Computed values

1. GaAlSb2 (R3m, no. 160): r2SCAN incompressibility 54 GPa
2. SrMn2F6 (Pnma, no. 62): r²SCAN+U incompressibility 77 GPa